Computed values

[r2SCAN-D4//ωB97X-D3(BJ)] gas-phase dissociative ionization e⁻ + TaF5(NHMe2) → TaF4(NHMe2)⁺ + F + 2 e⁻ (remark: not checked against measurements): 0 K thermochemical threshold energy = 12.52 eV
[r²SCAN] ZnTe (space group F-43m), Ga on Zn's site at the intrinsic stacking fault on (111), charge +1: net atomic charge of Ga from Bader analysis, site nearest the fault plane = 0.74 e, nearest-neighbor distance of Ga on the site nearest the fault plane = 2.654 Å, Q_Bader(Ga), far from the fault = 0.73 e, shortest interatomic distance to Ga at a site far from the fault = 2.652 Å
[B2GP-PLYP-D3(BJ)//ωB97X-D3(BJ)] gas-phase dissociative electron attachment e⁻ + MoO2Cl2(py) → MoOCl2(py)⁻ + O, py: pyridine (remark: not checked against measurements): 0 K thermochemical threshold energy = 4.53 eV
[r2SCAN+rVV10] 180° domain wall on (010) in polar orthorhombic (Pca21) Hf0.5Zr0.5O2, with the tetragonal pattern reversed and the polar layers in register, which is locally Pbca, cations ordered in planes that alternate along c, at -2% biaxial strain across the polar axis: avg. Hf bond length, mid-domain = 2.126 Å, avg. Zr bond length, mid-domain = 2.142 Å, average bond length of Hf at the domain wall = 2.125 Å, average bond length of Zr at the domain wall = 2.140 Å, Hf mean bond length (moving domain wall, transition state) = 2.114 Å, Zr mean bond length (moving domain wall, transition state) = 2.129 Å
[GGA-PBEsol] zinc-blende GaAs (space group F-43m), diffusion of As-site P via As vacancies, path: the lowest for long-range travel, charge +1: barrier height for migration = 2.22 eV
[GGA-PBEsol] Rh_4 on TiN(111):NH, with NH in all sites of the next N layer, unreacted with the surface (remark: the same calculation in r2SCAN+rVV10 missed its lab check; rests on an intact structure that is metastable against reacting with the surface; an idealized termination; the flat form isn't level): energy of the heaped or upright form less the flat-lying form = -0.79 eV
[CCSD(T)//PBE0-D3(BJ)] gas-phase reaction SiMe(OMe)3 + NH3 → SiMe(NH2)(OMe)2 + MeOH (remark: not checked against measurements): ΔrH(298 K) = 50.5 kJ mol⁻¹
[r2SCAN + T-matrix and Boltzmann transport] wurtzite ZnO, Sb-on-Zn substitution (Sb_{Zn}), charge +1, no free-carrier scattering, averaged over directions (remark: this method missed its lab check on dopants that give free carriers; the defect's scattering is probably a little low): critical defect concentration for a 10% drop in κ_L at 300 K = 3.8e+18 cm^-3, critical defect concentration for a 50% drop in κ_L at 300 K = 8e+19 cm^-3
[PBEsol + Boltzmann transport] (11-20) surface of hexagonal close-packed ruthenium with one adsorbed sulfur atom per surface cell, 80 Å² surface cell (remark: the same calculation in r2SCAN missed its lab check): fraction of drift momentum lost in surface scattering, 1 - p (0 if specular) = 0.727, surface-scattering contribution to the resistivity–thickness product per surface, thick-film limit, averaged over current directions = 5.62 μΩ cm nm, resistivity increase due to surface scattering times film thickness, per surface, for thick films carrying current along [0001] = 2.94 μΩ cm nm, resistivity increase due to surface scattering times film thickness, per surface, for thick films carrying current along [1-100] = 8.31 μΩ cm nm, cross section for diffuse scattering per defect = 8.8 Å², Δ(ρt)/n_d with n_d in nm⁻² (clean surface as reference) = 0.68 μΩ cm nm
[r2SCAN on HSE06 geometries] diamond cubic Si, Zn at an interstitial site (Zn_{i}), charge +1, spin 1/2, about Td symmetry (remark: probably depends on the cell's size): total silicon spin population = 0.82 electrons, total zinc spin population = 0.18 electrons
[RPBE on rescaled r2SCAN geometries] Ir (space group Fm-3m), cleavage along the (311) plane, cut between atomic planes 1.16 Å apart (remark: not checked against measurements): relaxed cleavage energy (sum over both faces, 1×1 cell) = 5.24 J m⁻², sum of the unrelaxed surface energies of the two cleavage faces (γ_1 + γ_2) = 5.64 J m⁻², σ_max of the rigid traction–separation curve (estimated at the r²SCAN peak position) = 36.5 GPa
[r2SCAN+rVV10] wurtzite-structure AlN with 8.33% of its cation sites occupied by Sc, (0001) film at -3% biaxial strain, one quasi-random Al44Sc4N48 cell: average Bader charge of Al = 2.50 e, average Bader charge of Sc = 1.86 e, average Bader charge of N = -2.45 e
[BEEF-vdW on rescaled rev-vdW-DF2 geometries] single In dopant replacing a host atom 3.1 Å under the W(100) surface (remark: the same calculation in rev-vdW-DF2 missed its lab check on pure metals): ΔE_sub (In from InH3(g) − 3/2 H2(g), W to W(s)) = 0.01 eV, impurity segregation energy, E(this site) − E(same site type 4.6 Å deep) = -0.37 eV
[r²SCAN] amorphous In2O3, O atom (neighbours In at 2.15 Å (which has 5 O), In at 2.17 Å (5 O), In at 2.25 Å (5 O), In at 2.37 Å (6 O); 3.68 Å from the defect) at an O vacancy holding one H (charge -1; as H on metal; the missing O was bonded to 3 In; nearest metals In at 2.1 Å, In at 2.4 Å, In at 2.5 Å, In at 3.2 Å and In at 3.6 Å) (remark: not checked against measurements; a learned potential made the glass; it may ionize in a larger cell; metals trap two of the electrons, and in HSE06 such forms are almost never as stable as charge +1; includes a lasting rearrangement of the glass; without the cell's charged background, about 0.2 eV higher per unit of positive charge; with the core hole its sign may differ): O 1s BE shift (initial state only) vs. mean O BE of the defect-free film = -0.05 eV, O 1s binding energy shift in the initial-state approximation, relative to the same atom without the defect = -0.76 eV
[CCSD(T)//ωB97X-D3(BJ)] gaseous AlMe(AsH3), name: (arsine)(methyl)aluminium (remark: not checked against measurements): ionisation energy (vertical) = 7.28 eV, AIE = 6.82 eV
[PBE0-D3(BJ) on r2SCAN+rVV10 geometries] non-crystalline Zn2SiO4, reaction Zn-O + H2O → Zn-OH + H-O of one molecule with one Zn-O bond, at one 1.93 Å bond picked for a low transition state, with the attacked Zn bonded to 4 O, and the leaving O to 1 Si and 2 Zn at angles of 107° and 117° to the bond (remark: a learned potential made the glass): theoretical Γ-point band gap of the cell before the molecule is introduced = 4.85 eV, theoretical Γ-point electronic gap of the cell in the initial state (molecule in place, not yet reacted) = 4.88 eV